Q: What does r²SCAN ΔSCF on HSE06 geometries give for an O atom (bonded to 2 Si at 1.59 to 1.64 Å with an angle of 124°; 2.7 Å from the defect's centre; 2.2 Å into the amorphous SiO2 from the interface) at an O vacancy with added 2 F (charge 0; 0.5 Å into the amorphous HfO2 from the interface) in a stack of amorphous HfO₂ film on amorphous SiO₂ (remark: atoms' shifts narrowly missed their lab check; one small model of the interface; includes a wider rearrangement of the stack)?
A: The O 1s binding energy shift with respect to the same atom without the defect is 0.62 eV.

Q: What does transition-state theory on PBEsol with r²SCAN+rVV10's prefactor give for a single Ru atom adsorbed on Cu(110) at a biaxial strain of −1.5% (remark: not checked against measurements; the prefactor is assumed, and may be tenfold off)?
A: The exchange rate per path with a surface atom at 25 °C is 1.1e+08 s⁻¹, the exchange rate per path with a surface atom at 100 °C is 9.3e+08 s⁻¹, the exchange rate per path with a surface atom at 250 °C is 1.1e+10 s⁻¹ and the exchange rate per path with a surface atom at 400 °C is 4.3e+10 s⁻¹.

Q: What does r²SCAN+rVV10 give for the etch step (*Si)3CF + HF(g) → (*Si)2CHF + *SiF (HF breaking the C-Si back bond) on 4H-SiC(000-1), with one F on each top C atom (0.98 nm² cell) (remark: on the hexagonally stacked one of this polytype's two terraces; other bonds change too)?
A: The ZPE correction to E_a (adsorbed state → TS) is -0.04 eV, the ZPE(TS) − ZPE(separated reactants) is -0.02 eV and the ZPE correction to the reaction energy (separated reactants → product) is 0.06 eV.

Q: What does r2SCAN give for diamond (space group Fd-3m) doped with 3.12 at.% substitutional antimony on carbon sites (5.5×10²¹ atoms/cm³) (periodically doped with neutral impurities, r2SCAN cell parameters from before doping, excluding SOC) (remark: not checked against measurements)?
A: The band velocity renormalization v/v_undoped at the Fermi surface (corrected for Brillouin-zone folding) is 0.90, the spectral weight of the band crossing E_F after unfolding is 82 %, the Sb character of the band at the Fermi surface is 20 % and the projected weight of the undoped band on the atom to be replaced, at the Fermi surface is 3.1 %.

Q: What does HSE06 give for B_Al–C_N in 2H-aluminum nitride (charge +2, spin 1/2, about Cs symmetry, nucleus: Al with 4 N at 1.86 to 2.02 Å, 3.13 Å from the atom with the most spin, mean of 2 alike) (remark: the isotropic part lacks core polarization)?
A: The ²⁷Al principal hyperfine constant A_ii (smallest in magnitude) is 30.3 MHz, the principal ²⁷Al hyperfine coupling of second-largest magnitude is 30.4 MHz and the aluminum-27 A-tensor principal value with the largest magnitude is 40.4 MHz.

Task: estimate the r2SCAN result for a Ga atom (bonded to 4 O and 1 H; to 4 O without the defect; 1.75 Å from the defect) at interstitial H (charge -1; as H on metal; nearest metals Zn at 1.6 Å, Ga at 1.7 Å, Ga at 3.0 Å, Ga at 3.1 Å and Ga at 3.6 Å) in non-crystalline Ga-Zn oxide of metal composition Ga:Zn = 5:1 (remark: not checked against measurements; a learned potential made the glass; usually not the lowest form at this charge; without the cell's charged background, about 0.2 eV higher per unit of positive charge; with the core hole its sign may differ).
Answer: initial-state contribution to the Ga 1s binding energy shift from the average over Ga atoms in the defect-free film 0.11 eV and initial-state Ga 1s core-level shift (CLS) from the same atom's binding energy in the pristine structure -0.27 eV

Q: What does rev-vdW-DF2//r²SCAN+rVV10 give for the reaction La-O-H* + ZnEt2 → La-O-ZnEt* + C2H6 (next cycle's ligand exchange; following O-H* + LaCp3 → O-La(C5H5)2* + CpH and then O-La(C5H5)2* + H2O → O-La(C5H5)(OH)* + CpH and then O-La(C5H5)(OH)* + H2O → O-La(OH)2* + CpH; the grafted La is bonded to two O and two OH of the surface) on low-cristobalite SiO₂(101) carrying 4.9 single (Q³) SiOH groups per 100 Å² (calculated in a cell of 1.63 square nanometers) (remark: r2SCAN+rVV10 missed its lab check on barriers; a higher saddle may lie on the way; other bonds change too; the starting surface has a lower form)?
A: The intrinsic activation energy (adsorbed state to transition state) is 0.59 eV.

Q: What does r²SCAN on HSE06 geometries give for Al_Y–Al_Y in cubic yttria (charge +1, spin 1/2, on the Y site with 6 O at a mean 2.28 Å and the Y site with 6 O at a mean 2.28 Å, about C1 symmetry, nucleus: O with 1 Al at 1.82 Å and 2 Y at 2.33 to 2.35 Å, 2.84 Å from the atom with the most spin) (remark: a lower, rearranged state exists; in a test radical the isotropic part was over 25% off the all-electron value)?
A: The isotropic hyperfine parameter a for ¹⁷O is -17.6 MHz and the uniaxial hyperfine constant b of the oxygen-17 nucleus (A∥ = a + 2b) is -17.4 MHz.

Task: estimate the PBEsol on HSE06 geometries result for a Tc_Ti center in tetragonal STO in I4/mcm (charge +1, spin 1, about C1 symmetry, nucleus: O with 1 Tc at 1.97 Å, 1 Ti at 1.99 Å and 2 Sr at 2.69 to 2.70 Å, 1.97 Å from the atom with the most spin) (remark: some of the distortion may be the host's own).
Answer: isotropic hyperfine parameter a for ¹⁷O 0.47 MHz, uniaxial hyperfine constant b of the oxygen-17 nucleus (A∥ = a + 2b) 3.98 MHz, ¹⁷O quadrupolar coupling constant C_Q -2.89 MHz and spin-up minus spin-down electron count in the atom's Voronoi cell 0.114 electrons

Task: estimate the r2SCAN result for an O atom (bonded to 2 In and 1 Ga; 2.81 Å from the defect) at an O vacancy holding one H (charge -1; as H on metal; the missing O was bonded to 1 In and 2 Ga; nearest metals Ga at 1.8 Å, In at 2.4 Å, Ga at 2.8 Å, In at 3.4 Å and Ga at 3.5 Å) in amorphous 3:2:1 indium-gallium-zinc oxide (remark: such values missed their lab check; a learned potential made the glass; it may ionize in a larger cell; metals trap two of the electrons, and in HSE06 such forms are almost never as stable as charge +1).
Answer: ¹⁷O quadrupolar coupling constant C_Q 4.48 MHz and quadrupole asymmetry parameter η 0.45

Task: estimate the TASK on r²SCAN+rVV10 geometries result for (001)-oriented polar orthorhombic Hf₀.₅Zr₀.₅O₂ (space group Pca2_1) between short-circuited oxygen-terminated IrO₂(100) electrodes (8 cation planes thick, ordered alloy, rutile IrO2 strained to fit the film, abrupt single-domain model, polarization counted from cubic fluorite, with 1 O removed for each outermost cation at its top interface, polarized away from the top interface) (remark: not checked against measurements; an electrode reconstructed; the reference film became distorted at an interface).
Answer: n-type Schottky barrier shift at the top interface with respect to the stoichiometric case -1.37 eV

Q: What does PBEsol give for Pd grain-boundary diffusion in the (112̄2)[11̄00] symmetric tilt GB of HCP Ru (remark: the same calculation in r2SCAN missed its lab check)?
A: The segregation energy referenced to the solute's lowest-energy site in bulk Ru (negative values favor segregation) is -0.23 eV.

Task: estimate the RPBE on r²SCAN geometries result for Pt diffusion via vacancies in hexagonal VN (vanadium nitride) in P6̄m2 (substitutional on the N site, paired with a N vacancy, chemical potentials limited by the elemental phases or spontaneous vacancy formation, competing compounds neglected) (remark: the same calculation in r2SCAN missed its lab check; may not be converged with the cell's size; an upper bound; diffusion in real samples may be far faster).
Answer: diffusion activation energy at the equilibrium vacancy concentration under V-rich conditions 3.28 eV and diffusion activation energy at the equilibrium vacancy concentration under N-rich conditions 5.22 eV

Task: estimate the r²SCAN with a full core hole result for the mean spectrum of 8 random O atoms in non-crystalline In-Zn oxide of metal composition In:Zn = 1:2 (no defects, quench #4, broadening = 1 eV, energy calibrated to expt. ZnO peak) (remark: such values missed their lab check; a learned potential made the glass).
Answer: O K-edge XANES onset energy at σ = 0.25 Mb 531.66 eV, spectral centroid E_c of the oxygen K-edge absorption in the range 528 to 548 eV 538.31 eV and energy of the sole O K-edge XANES peak 533.6 eV

Task: estimate the LAK + defect scattering theory result for Nᵢ–V_Al in tetragonal Al₃Zr (zirconium trialuminide) in I4/mmm (V_Al(4e) in the D0_23 structure) (remark: not checked against measurements).
Answer: average residual resistivity per at.% over crystal directions, dilute limit 39.4 μΩ cm per at.%

Q: What does HSE06 on r²SCAN geometries give for an O atom (bonded to 1 Ga and 3 Zn at 1.92 to 2.07 Å) in amorphous Ga-Zn oxide (Ga:Zn = 1:2) (defect-free, quenched sample 6) (remark: such values missed their lab check; a learned potential made the glass)?
A: The ¹⁷O quadrupolar coupling constant C_Q is -2.23 MHz.

Q: What does r²SCAN-D4/SMD//B3LYP-D4 give for Si-H bond breaking by aqueous OH⁻ etchant on silicon (Si(SiH₃)₃-H cluster model) (6 added explicit waters, c(etchant) = 1 mol/L, along the associative path) (remark: this method missed its lab check)?
A: The ΔG‡ at 25 °C (maximum rise in G from the reactants or any prior minimum) is 72.9 kJ mol⁻¹ and the base-10 logarithm of the per-bond Eyring rate in s⁻¹ at 25 °C and an etchant concentration of 1 mol L⁻¹ is 0.0.

Q: What does PW6B95-D3(BJ)//ωB97X-D3(BJ) give for the product complex of the gas-phase ligand exchange Pt(MeCp)(CH3)3 + SiCl4 → Pt(MeCp)(CH3)2Cl + SiCl3CH3 (singlet state) (remark: not checked against measurements)?
A: The enthalpy change from the free reactants at 298 K is -33.6 kJ mol⁻¹.

Q: What does r²SCAN molecular dynamics give for the recoil ejection of AlCl from the surface of initially clean Al(100) with 3.1 Cl atoms added per nm² (kick along the outward normal to the group fragment of 1 Al and 1 Cl as a whole, which has 1 Al-Al and 2 Al-Cl bonds to the surface and whose Al lies 1.87 Å below the highest atom, 1.27 nm² cell at 0 K, one trajectory after a recoil of 5.009 eV)?
A: The rise of the fragment of 1 Al and 1 Cl (at 14.4 fs) is 0.55 Å, the rise of the fragment of 1 Al and 1 Cl (at 28.84 fs) is 1.04 Å, the rise of the fragment of 1 Al and 1 Cl (at 48.31 fs) is 1.57 Å, the rise of the fragment of 1 Al and 1 Cl (at 69.93 fs) is 2.00 Å, the rise of the fragment of 1 Al and 1 Cl (at 108.89 fs) is 2.52 Å and the rise of the fragment of 1 Al and 1 Cl (at 175.11 fs) is 3.02 Å.

Q: What does ωB97M-V with measured sublimation enthalpies and rev-vdW-DF2's formation energy of the solid give for the reaction TiCl4(g) + 11/2 SiH4(g) → TiSi2(s) + 1/2 SiCl2(g) + 3 SiH3Cl(g) + 13/2 H2(g) (remark: this method missed its lab check)?
A: The ΔH_rxn(298 K) is -0.70 eV.

Q: What does HSE06 ΔSCF on r²SCAN+rVV10 geometries give for a C atom (in C11H19O2; bonded to H and 2 C) of reacted 2,2,6,6-tetramethyl-3,5-heptanedione (enol) (split into C11H19O2 (on Zr) and H (on O)) on hydroxylated m-ZrO₂(1̄11) slab with 4.5 bridge-bonded OH per nm² of surface (adsorbate coverage of 0.56 per nm²) (remark: not checked against measurements; other products may be lower)?
A: The core-level C 1s binding-energy shift (relative to C bonded to H and 2 C in gaseous Hthd) is -0.80 eV.

Q: What does harmonic transition-state theory on optB88-vdW//rev-vdW-DF2 give for the reaction MoBr* + H* → Mo* + HBr* on Si-terminated hexagonal MoSi2(10-11) (remark: the same calculation in rev-vdW-DF2 missed its lab check on barriers; the saddle is mainly another motion than the bond's breaking)?
A: The log10 of the site-normalized forward rate constant in s⁻¹ at unit coverages, 200 °C is -12.1, the log10 of the site-normalized forward rate constant in s⁻¹ at unit coverages, 300 °C is -7.5, the log10 of the site-normalized forward rate constant in s⁻¹ at unit coverages, 400 °C is -4.2 and the common logarithm of the rate constant of the back reaction in s⁻¹ per site, at 300 °C and unit coverages is 11.1.

Task: estimate the r²SCAN+rVV10 result for a C atom (in C2H6Al; bonded to 3 H and Al, and to Al of the surface) of reacted AlMe3 (split into C2H6Al (on Al and O) and CH3 (on Al)) on hydroxylated α-Al₂O₃(11̄02) surface with 4.1 terminal and 4.1 bridging OH groups per nm² (adsorbate coverage of 0.82 per nm²) (remark: other products may be lower).
Answer: length of the shortest carbon–hydrogen bond 1.09 Å, distance from C to its farthest bonded H neighbor 1.10 Å, C-Al bond distance 2.02 Å, r(C_ads–Al_surf) 2.26 Å and z coordinate relative to the highest non-hydrogen atom of the slab without adsorbate 0.6 Å

Task: estimate the rev-vdW-DF2 result for a 4-atom Sn cluster on monolayer h-BN (lowest form found, unreacted with the surface) (remark: the same calculation in r2SCAN+rVV10 missed its lab check; the program warned about an electronic state).
Answer: binding energy per atom relative to free atoms (positive = bound) 2.47 eV